Computed values

formula	symmetry	functional	result	experiment
AlZnAsS	No. 160	r2SCANh	electronic permittivity 6.47; lowest optical vibration at Γ 75 cm⁻¹; highest vibration at Γ, with the longitudinal shift 459 cm⁻¹	-
cubic CdS	No. 216	DFT (r2SCAN)	electronic permittivity 5.50; lowest optical vibration at Γ 228 cm⁻¹; highest vibration at Γ, with the longitudinal shift 293 cm⁻¹	electronic permittivity = 5.27 (zincblende)
CsCrS2O8	No. 12	HSE06, on the structure from r2SCAN+U	electronic permittivity 2.62	-
Al2CaSi6O16	No. 1	DFT (r2SCAN)	electronic permittivity 2.39; lowest optical vibration at Γ 60 cm⁻¹; highest vibration at Γ, with the longitudinal shift 1234 cm⁻¹	-
TaCuAg2Te4	No. 111	HSEsol	electronic permittivity 6.69; lowest optical vibration at Γ 41 cm⁻¹; highest vibration at Γ, with the longitudinal shift 221 cm⁻¹	-
V3K2O8	No. 100	HSE06, on the structure from r2SCAN+U	electronic permittivity 3.15	-
CuGe12Si16P3	No. 1	DFT (r2SCAN)	electronic permittivity 14.91; lowest optical vibration at Γ 79 cm⁻¹; highest vibration at Γ, with the longitudinal shift 500 cm⁻¹; largest principal static permittivity 15.4	-
Li5ReN4	Pmmn	r2SCANh	electronic permittivity 4.00; lowest optical vibration at Γ 120 cm⁻¹; highest vibration at Γ, with the longitudinal shift 983 cm⁻¹	-
Zn2MnPd2O8	C2/m	HSE06, on the structure from r2SCAN	electronic permittivity 6.33	-
olivine-type Mg2SiSe4	-	hybrid DFT (HSE06)	electronic permittivity 5.42; lowest optical vibration at Γ 43 cm⁻¹; highest vibration at Γ, with the longitudinal shift 478 cm⁻¹	-
ordered AlSb0.5P0.5	No. 122	HSEsol	electronic permittivity 8.95; lowest optical vibration at Γ 88 cm⁻¹; highest vibration at Γ, with the longitudinal shift 460 cm⁻¹	-
calcite-type InBO3	No. 167	r2SCANh	electronic permittivity 3.30; lowest optical vibration at Γ 158 cm⁻¹; highest vibration at Γ, with the longitudinal shift 1410 cm⁻¹	-
Cu3Ag3P2S8	No. 1	r2SCANh	electronic permittivity 6.68; lowest optical vibration at Γ 34 cm⁻¹; highest vibration at Γ, with the longitudinal shift 549 cm⁻¹	-
V3NbO8	No. 8	HSE06, on the structure from r2SCAN+U	electronic permittivity 5.03	-